{"formula": "O interstitial near the SiO2/Si3N4 interface", "case": "1.4 Å from interface 2 in a-Si3N4, bonded to 2 Si for q = +2 and to 2 Si for q = -2", "xc": "DFT-HSE06", "remark": "one site in one model; the glass itself may hold the carrier; includes a wider rearrangement of the stack; the defect moves or rebonds away from this site; not converged with the cell's size; its depth differs with its charge; this method missed its lab check; includes rebonding", "vertical charge transition level above the VBM of amorphous Si3N4 (charge +2 → +1) [eV]": 1.95, "E_rel (q: +2 → +1, after the vertical transition) [eV]": 1.79, "configuration-coordinate difference ΔQ between the +2 and +1 charge states [amu^½ Å]": 7.4}
{"formula": "Ta-O hydrolysis step in acidic wet etching of Ta2O5 (modeled by the TaO(OH)2-OTaO(OH)2 cluster) with aqueous H3O⁺", "case": "6 extra explicit H2O, [etchant] = 1 M, hydrolysis pathway", "xc": "r2SCAN-D4/SMD//B3LYP-D4", "remark": "this method missed its lab check; the metal has fewer neighbors than in many solids, so may react far more easily than its film; the metal may hold too few waters; ωB97M-V's barriers on metals are below measured ones; forms with a further bridge, which can be much lower, were left out", "Gibbs free energy barrier at 25 °C (largest rise from the reactants or any preceding minimum) [kJ/mol]": 65.5, "decadic logarithm of the Eyring–Polanyi rate per bond in s⁻¹ at 25 °C with etchant at 1 mol dm⁻³": 1.3}
{"formula": "amorphous 10:1:1 indium-gallium-zinc oxide", "case": "O atom (of those within 4 Å) whose 1s level changes most at an O vacancy (charge 0)", "xc": "r2SCAN with half a core hole", "remark": "such values missed their lab check; a learned potential made the glass; some sites may ionize in a larger cell; some sites aren't minima in HSE06; some sites include a lasting rearrangement of the glass", "onset energy E_onset of the O K absorption edge at 0.25 Mb (average of 26 site values, 1 eV broadening, calibrated against the measured ZnO peak) [eV]": 531.07, "min E_onset of the O K edge (26 sites, σ_abs = 0.25 Mb, broadening 1 eV, aligned to exp. ZnO peak) [eV]": 530.51, "onset energy E_onset of the O K absorption edge at 0.25 Mb (largest of 26 site values, 1 eV broadening, calibrated against the measured ZnO peak) [eV]": 532.28, "1σ spread in the O K-edge onset energy across 26 sites [eV]": 0.39, "mean O K-edge absorption threshold energy over the 4 sites coordinated to 2 In and 1 Ga (defined at 0.25 Mb, 1 eV broadening, energy axis calibrated on the measured ZnO peak) [eV]": 531.32, "mean O K-edge absorption onset over the 6 sites bonded to 3 In (cross-section threshold 0.25 Mb, 1 eV broadening, calibrated to the measured ZnO peak) [eV]": 530.82}
{"formula": "In2O3 in the amorphous phase", "case": "In atom (bonded to 5 O at 2.05 to 2.21 Å), melt-quench model no. 6, without defects", "xc": "LAK on r2SCAN geometries", "remark": "such values missed their lab check, which had only other elements; a learned potential made the glass", "¹¹⁵In quadrupolar coupling constant C_Q [MHz]": -179}
{"formula": "ZrCp(NMe2)3 adsorbed on bare NiSi(010), in the setting Pnma, whose b is the shortest axis", "case": "not dissociated, surface concentration 0.44E14 cm-2", "xc": "r2SCAN+rVV10", "remark": "partly dissociated, with a bond stretched by over 18%; the thin slab distorts; the surface is metastable, as it has a lower form", "min. d(Zr–Si), adsorbate Zr to surface Si [Å]": 3.05, "largest change in zirconium-nitrogen bond length on adsorption [Å]": 0.545, "largest change in zirconium-carbon bond length on adsorption [Å]": 0.055, "largest change in carbon-nitrogen bond length on adsorption [Å]": 0.047}
{"formula": "amorphous In-Ga oxide (In:Ga = 1:1)", "case": "O atom (bonded to 1 In and 2 Ga; 3.32 Å from the defect) at interstitial H (charge -1; as a hydroxyl; nearest metals In at 2.4 Å, Ga at 2.4 Å, Ga at 2.5 Å, Ga at 2.8 Å and Ga at 3.1 Å)", "xc": "DFT-r2SCAN", "remark": "such values missed their lab check; a learned potential made the glass; it may ionize in a larger cell; metals trap two of the electrons, and in HSE06 such forms are almost never as stable as charge +1", "NQCC C_Q for ¹⁷O [MHz]": 5.68, "quadrupolar asymmetry parameter η_Q": 0.69}
{"formula": "hydrogen-terminated Si(111) surface", "case": "reaction GeCl2(g) + H* → GeHCl2* (insertion in a surface bond) at a surface Si atom, surface cell area 1.15 nm²", "xc": "ωB97M-V//r2SCAN+rVV10 with a CCSD(T) cluster correction", "remark": "not checked against measurements", "activation energy with respect to the adsorbed reactant [eV]": 1.13, "TS energy vs. separated reactants [eV]": 0.78, "reverse activation energy [eV]": 1.74, "energetic span δE, max(E_j − E_i) with state j after state i [eV]": 1.13}
{"formula": "hydroxylated (0001) surface of wurtzite ZnO with 5.6 bridging OH groups per nm²", "case": "surface O atom (bonded to Zn, and to B of the adsorbate; accepting an H bond from O; 0.5 Å above the adsorbate-free surface's top heavy atom) beside intact adsorbed BCl3, θ = 0.92 nm⁻²", "xc": "HSE06 ΔSCF on r2SCAN+rVV10 geometries", "remark": "its lab check passed, but had no case like this; the slab has an unscreened polarization field; the slab's own field lowers the top's lines by roughly 0.2 eV against the substrate's; at best metastable, as a reacted form is lower; a bond of the surface opens", "O 1s binding energy (referenced to the vacuum level of the adsorbate-free surface, calibrated to one measured line) [eV]": 533.54, "O 1s relative binding energy (substrate line set to zero) [eV]": 0.42}
{"formula": "bare GaN(10-10)", "case": "C atom (bonded to 3 H and C; one of 2 alike) of intact adsorbed iPrOH, coverage 1.01 per nm²", "xc": "HSE06 ΔSCF on r2SCAN+rVV10 geometries", "remark": "not checked against measurements; at best metastable, as a reacted form is lower", "C 1s BE shift relative to C bonded to 3 H and C in isolated gas-phase IPA, 2-atom average [eV]": -0.65}
{"formula": "Ti substituting for Si at the Σ5 (310)[001] symmetric tilt grain boundary in fluorite CoSi2", "case": "one solute atom per 0.89 nm²", "xc": "RPBE", "remark": "not checked against measurements; the host has moments that may be an artifact; the fracture surfaces are metastable", "change in ideal work of separation per segregant atom, Rice-Wang thermodynamic model, segregant remaining at its as-fractured site (negative if embrittling) [eV]": 0.51}
{"formula": "beta-Ga2O3", "sg": "C2/m", "case": "Re-on-Ga substitution, charge +1, spin 3/2, on the Ga site with 6 O at a mean 2.00 Å, about Cs symmetry, nucleus: O with 2 Ga at 1.85 Å and 1 Re at 2.00 Å, 2.0 Å from the atom with the most spin", "xc": "r2SCAN on HSE06 geometries", "quadrupolar coupling constant χ of oxygen-17 [MHz]": 6.16, "site spin magnetisation (Voronoi-cell integration) [electrons]": 0.123}
{"formula": "hexagonal La2O3", "sg": "P-3m1", "case": "F on O's site next to a vacancy of O, charge -1, spin 1, on the O site with 6 La at a mean 2.73 Å and the O site with 4 La at a mean 2.39 Å, about Cs symmetry, nucleus: La with 7 O at 2.32 to 2.75 Å, 6.62 Å from the atom with the most spin, mean of 2 alike", "xc": "DD-PBE0 on HSE06 geometries", "site spin magnetisation (Voronoi-cell integration) [electrons]": 0.004}
{"formula": "gaseous Zr(NMe2)3(SMe)⁺", "case": "doublet, cation of: tris(dimethylamido)(methanethiolato)zirconium", "xc": "ωB97X-D3(BJ)", "max. bond angle N-Zr-S [deg]": 118}
{"formula": "(101) surface of α-cristobalite SiO2 with 4.9 Q³ silanols per nm²", "case": "reaction O-TiBr3* + H2O → O-TiBr2(OH)* + HBr (co-reactant's ligand exchange; following O-H* + TiBr4 → O-TiBr3* + HBr; the grafted Ti is bonded to one O of the surface), 1.63 nm² surface cell", "xc": "HSE06-D3(BJ)//r2SCAN+rVV10 with a CCSD(T) cluster correction", "remark": "not checked against measurements", "energy of adsorption of the unreacted species (exothermic taken as negative) [eV]": -0.99, "reaction energy after byproduct desorption, relative to the separated reactants [eV]": 0.08, "ΔE (separated reactants → adsorbed products, before desorption) [eV]": -0.31, "volatile by-product desorption energy [eV]": 0.39}
{"formula": "diamond-cubic Ge", "sg": "Fd-3m", "case": "Bi on Ge's site next to P on Ge's site, net spin 1 μB at charge +1 and 0 μB at charge 0", "xc": "DD-r2SCAN", "remark": "one charge is never the lowest (negative U); it has rearranged away from the named sites; one vibration describes it poorly; such values missed their lab check", "effective vibrational quantum ħΩ at charge +1 along the generalized coordinate Q between charge states +1 and 0 [meV]": 15, "effective vibrational quantum ħΩ at charge 0 along the generalized coordinate Q between charge states +1 and 0 [meV]": 14}
{"formula": "vacancy-compensated Mg-doped Pca2₁ HfO2, Mg on 6.25% of cation sites and vacancies on 3.12% of O sites", "case": "(111)-oriented film at +2% epitaxial strain, biaxial, one Hf30Mg2O62 special quasirandom structure, uniform switching in which polar layers become spacers and vice versa", "xc": "HSE06 on r2SCAN+rVV10 geometries", "remark": "another path to the same state is lower", "calculated energy gap (at the transition state) [eV]": 5.45}
{"formula": "monoclinic ZrO2 of space group P21/c doped with Y at a 6.25% cation-site fraction and Cl at a 3.12% anion-site fraction", "case": "0 GPa, Zr30Y2O62Cl2 quasirandom supercell, single configuration", "xc": "DFT (LDA)", "remark": "not checked against measurements", "energy relative to the polar orthorhombic Pca2_1 phase [meV per formula unit]": -46.3}
{"formula": "rutile GeO2", "sg": "P42/mnm", "case": "Se-on-O substitution, at the chemical-potential limit giving the lowest formation energy, Δμ(Se) = -0.47 eV, Δμ(O) = -2.73 eV (elemental references)", "xc": "r2SCAN with HSE06 band edges", "remark": "an unsure finite-size correction; not checked against measurements", "E_f(q = +4, E_F = E_VBM) [eV]": -0.81, "E_f(q = +3, E_F = E_VBM) [eV]": 0.97}
{"formula": "pristine Ir(111)", "case": "band of the bend of CH bonded to two C and Ir (mixed with the C-C stretch of CH bonded to two C and Ir; skeletal bend at CH bonded to two C and Ir; the 5th highest in wavenumber of 6 such; one mode per cell) at the reacting site after the step Pt(MeCp)Me3 → Pt(MeCp)Me2* + Me*, 1.0 nm² supercell", "xc": "DFT-PBEsol", "remark": "such values missed their lab check in r2SCAN+rVV10; other bonds also changed, which the equation doesn't show; the product may have lower forms", "harmonic wavenumber [cm^-1]": 681}
{"formula": "Pd in place of one Al atom 4.1 Å below the Al/Co-terminated CoAl(110) surface", "xc": "BEEF-vdW on rescaled rev-vdW-DF2 geometries", "remark": "the same calculation in rev-vdW-DF2 missed its lab check on pure metals", "E_sub (Pd replacing Al, solid Pd and Al as references) [eV]": 2.19}
{"formula": "4H-CSi", "case": "Cl-Be pair (Cl_C–Be_Si), hexagonal (h) C site and quasicubic (k) Si site, spin moment 0 μB (q = +1) and 1 μB (q = 0), metastable at q = +1", "xc": "DFT-HSE06", "remark": "depends on the cell's size; such values missed their lab check", "emission FWHM at 0 K for hole capture in charge state 0 [eV]": 0.48}
{"formula": "reactant adduct in the vapor-phase ligand-exchange step Co(CH2CHCH2)(CO)3 + AlH(CH3)2 → CoH(CO)3 + Al(CH2CHCH2)(CH3)2", "case": "in the singlet electronic state", "xc": "ωB97X-D3(BJ)", "ΔS(298 K, 1 bar) relative to separated reactants [J/(mol K)]": -192.8, "additional inter-reactant Co–Al bond distance [Å]": 2.83, "Co–Al Mayer BO (additional inter-reactant bond)": 0.23, "Σq_Hirshfeld (atoms of reactant 1) [e]": 0.27}
{"formula": "unsupported (101) nanosheet comprising 8 cationic layers of orthorhombic Pca21-HfO2", "case": "polarization axis c, +1.5% applied biaxial strain, adsorbate-free", "xc": "r2SCAN+rVV10", "remark": "not checked against measurements; it may have no barrier to the lower form; only metastable; the k-mesh can miss a band edge", "ionisation energy of the positively polarised face [eV]": 5.13, "χ (P⁻ surface) [eV]": 3.45, "calculated energy gap (counting any surface states) [eV]": 3.29}
{"formula": "a shorted capacitor of polar (Pca21) Hf0.5Zr0.5O2 (001) between W(110) electrodes", "case": "8 cation planes thick, ordered alloy, bcc W strained to fit the film, abrupt single-domain model, polarization counted from cubic fluorite, with Sc in place of all the outermost cations and 1/2 O removed for each outermost cation at its top interface", "xc": "TASK on r2SCAN+rVV10 geometries", "remark": "not checked against measurements; such voltages were far off in lab checks, mostly with the wrong sign", "built-in voltage V_bi (top minus bottom electron barrier, D = 0) [V]": -0.18}